DFT results

## Mn2TiSi in P4/mmm
r²SCAN results
elastic modulus (E): 213 GPa
universal anisotropy index (5G_V/G_R + K_V/K_R − 6): 1.0

## Mn2ZnGa in Pmmn
r²SCAN results
Mn–Ga nearest-neighbor distance: 2.66 Å
Mn–Zn nearest-neighbor distance: 2.66 Å

## La5Ir2Ge in I4/mcm, 193Ir Mössbauer spectrum
r²SCAN results
iridium quadrupole splitting Δ: -1.94 mm/s
electric field gradient V_zz at Ir: -12.3 ×10²¹ V/m²
η_Q(Ir): 0.34

## La2Fe2Si2B in C2/m
r2SCAN + SOC results
orbital magnetic moment of iron with spins along [0.88 0 1]: 0.042 Bohr magnetons
orbital magnetic moment of silicon with spins along [0.88 0 1]: 0.000 Bohr magnetons
orbital magnetic moment of iron with spins along [−0.12 0 1]: 0.042 Bohr magnetons
orbital magnetic moment of silicon with spins along [−0.12 0 1]: -0.002 Bohr magnetons

## Ni2P5O16 in P2/c
r2SCAN+U results
elastic modulus c55: 38.3 GPa
elastic modulus c66: 42.2 GPa
elastic modulus c15: 1.4 GPa
elastic modulus c25: -1.2 GPa

## CdZnO2 in Pna2_1, Fe_{Zn}, Δμ at the growth limit of lowest defect ΔH_f
r2SCAN with HSE06 band edges results
remark: further charges may be stable; Its formation energy is below zero at every Fermi level, so either the crystal takes up this defect in bulk, or a competing phase that would limit it isn't listed
defect formation energy at the valence band maximum (q = +3): -1.44 eV
defect formation energy at the valence band maximum (q = +2): -1.32 eV

## hexagonal AuSn(10-11)/body-centered cubic Nb(100)
r2SCAN+rVV10 results
remark: the work of separation and contact potential missed their lab checks
work function difference (film minus the substrate): 0.69 eV

## CaIrZnGe in R3m, 193Ir Mössbauer spectrum
r²SCAN results
iridium quadrupole splitting Δ: 3.27 mm/s
electric field gradient V_zz at Ir: 21.2 ×10²¹ V/m²
η_Q(Ir): 0.00

## AgSnO(PO4) in C2/c, Ag_{i}, assuming phase equilibrium with the bulk decomposition products
r2SCAN with HSE06 band edges results
remark: further charges may be stable
defect formation energy at the valence band maximum (q = +1): 0.41 eV

## KF5 in P-1
r²SCAN results
electron effective mass m_n* (density of states): 14 m0
conduction-band effective DOS at 300 K: 1.3e+21 cm⁻³
energy separation between the two lowest conduction bands: 0.08 eV
valence-band hole effective mass: 2.2 m0
DOS effective mass m*_DOS (holes): 12 m0
effective density of states for holes at T = 300 K: 1.1e+21 cm⁻³

## SrRuIr2Ga4 in R-3m, 193Ir Mössbauer spectrum
r²SCAN results
iridium quadrupole splitting Δ: -0.17 mm/s
electric field gradient V_zz at Ir: -1.11 ×10²¹ V/m²
η_Q(Ir): 0.00

## Pt4B3 in C2/c
r²SCAN results
width of the hyperbolic region: 0.00 eV

## Pt9AuAl2 in P4/mmm
r²SCAN results
electric field gradient V_zz at Au: 3.59 ×10²¹ V/m²
η_Q(Au): 0.00
magnitude of the Au quadrupole coupling constant: 47.5 MHz
highest pure quadrupole resonance frequency of gold: 23.8 MHz

## Ti2CoAl in I4/mmm
r²SCAN results
formation energy per atom: -0.40 eV atom⁻¹

## KPbFeOF6 in P2_1/m
r2SCAN+U results
mean Bader basin volume V_Bader of K: 17.8 Å^3
mean Bader basin volume V_Bader of Pb: 22.5 Å^3
mean Bader basin volume V_Bader of Fe: 7.3 Å^3
mean Bader basin volume V_Bader of O: 14.2 Å^3
mean Bader basin volume V_Bader of F: 15.0 Å^3

## LiMnTeO6 in P312
r²SCAN results
D_sw: 520 meV Å²
A_ex: 4.3 pJ/m

## Pt3Si on SiGe(110)
r²SCAN results
interface energy per unit area: -0.31 J m-2

## glassy Hf16.67O66.67Si16.67, Ni_{Si}
HSE results
remark: this method missed its lab check; a learned potential made the glass; only 2 of 6 sites gave a value
standard deviation over sites of the vertical charge transition level above the VBM, charge 0 to +1: 0.01 eV

## NiHf2S4 in Cm, holes
HSE06 + SOC results
absolute Seebeck coefficient S(T = 900 K) at doping level N = 1e+18 cm⁻³: 245 μV/K
absolute Seebeck coefficient S(T = 900 K) at doping level N = 1e+19 cm⁻³: 467 μV/K
absolute Seebeck coefficient S(T = 900 K) at doping level N = 1e+20 cm⁻³: 290 μV/K
absolute Seebeck coefficient S(T = 900 K) at doping level N = 1e+21 cm⁻³: 136 μV/K

## 6H-ZnS in P63mc, electrons
HSE06 + SOC results
(S²σ/τ)_max at T = 900 K: 9.0 ×10¹⁰ W/(m K² s)

## BaTiO3 in C222_1, La_{Ba}, 4b site (0, 0.0, 0.25), under growth conditions most favorable to the defect
r2SCAN with HSE06 band edges results
remark: further charges may be stable
defect formation energy at the valence band maximum (q = +1): -2.87 eV

## Cs8Au3Br4 in C2/m
HSE results
theoretical minimum direct energy gap: 0.53 eV

## Ba3AgU2S9 in P3m1
r2SCAN+rVV10 results
DOS-weighted average of E − E_VBM over occupied U 5f states: -1.34 eV
S 3p orbital occupancy per atom: 4.7
DOS-weighted average of E − E_VBM over occupied S 3p states: -2.36 eV

## Sr2MgUO6 in P2_1/c, V_{Mg}
HSE results
(0/-2) charge transition level above the VBM: 1.00 eV
(0/-2) charge transition level below the CBM: 3.04 eV